{"compound": "Ta4Pd3Au", "space_group": "Pm", "system": "under biaxial strain of +1% in the (100) plane, other dimensions fixed", "method": "r2SCAN meta-GGA", "DOS near EF (about ±0.2 eV) [states/eV per atom]": 0.627}
{"compound": "Sr2AuIn", "space_group": "Amm2", "method": "HSE06 hybrid DFT", "DOS near EF (about ±0.2 eV) [states/eV per atom]": 0.682, "⟨vF⟩ [10⁵ m/s]": 4.561, "GH [GPa]": 12.69, "Young's modulus (Voigt–Reuss–Hill average) [GPa]": 33.30, "Hill-averaged Poisson ratio": 0.312, "longitudinal wave velocity of the polycrystalline aggregate [km/s]": 2.768}
{"compound": "IrAgCu2Al4", "space_group": "P3m1", "system": "+1.6% strain along [0001], no Poisson relaxation", "method": "DFT (PBEsol)", "DOS near EF (about ±0.2 eV) [states/eV per atom]": 0.235, "strain energy Es [meV/atom]": 2.938, "uniaxial stress σ (positive in tension) [GPa]": 3.809}
{"compound": "Ni4Cu3", "space_group": "I4/mmm", "system": "under biaxial strain of +1.5% in the (001) plane, other dimensions fixed", "method": "DFT (PBEsol)", "DOS near EF (about ±0.2 eV) [states/eV per atom]": 1.237, "DOS spin polarization near EF [%]": -65.72, "maximum site-projected spin moment [μB]": 0.473, "strain energy Es [meV/atom]": 6.404, "mean in-plane stress σ∥ (positive = tensile) [GPa]": 6.011}
{"compound": "CoAu2PdIn", "space_group": "P3m1", "method": "DFT (PBEsol)", "DOS near EF (about ±0.2 eV) [states/eV per atom]": 0.983, "DOS spin polarization near EF [%]": -62.03, "maximum site-projected spin moment [μB]": 1.442}
{"compound": "Ti2Cu3Ag3", "space_group": "Pmm2", "system": "+2.4% biaxial strain in the (001) plane", "method": "DFT-LDA", "DOS near EF (about ±0.2 eV) [states/eV per atom]": 0.735}
{"compound": "Pd7Al3", "space_group": "C2/m", "system": "-2.4% biaxial strain in the (010) plane", "method": "optB88-vdW", "DOS near EF (about ±0.2 eV) [states/eV per atom]": 0.304}
{"compound": "SnHg2STe2", "space_group": "P-3m1", "method": "HSE06 hybrid DFT", "DOS near EF (about ±0.2 eV) [states/eV per atom]": 0.231}
{"compound": "WMoIr2Ni4", "space_group": "Amm2", "method": "DFT (PBEsol)", "DOS near EF (about ±0.2 eV) [states/eV per atom]": 0.842}
{"compound": "B2 MgY", "method": "r2SCAN meta-GGA", "DOS near EF (about ±0.2 eV) [states/eV per atom]": 1.176, "⟨vF⟩ [10⁵ m/s]": 3.358, "GH [GPa]": 26.67, "Young's modulus (Voigt–Reuss–Hill average) [GPa]": 66.52, "single-crystal elastic constant C11 [GPa]": 60.00, "single-crystal elastic constant C12 [GPa]": 35.71, "measured": "shear modulus = 26.8 GPa (Voigt average from measured stiffnesses), C11 = 53.3 GPa, C12 = 36.4 GPa"}
{"compound": "MgLa3N", "space_group": "Pmmm", "method": "optB86b-vdW", "DOS near EF (about ±0.2 eV) [states/eV per atom]": 1.080}
{"compound": "CoPd2PtS6", "space_group": "R-3", "method": "HSE06 hybrid DFT", "DOS near EF (about ±0.2 eV) [states/eV per atom]": 0.336}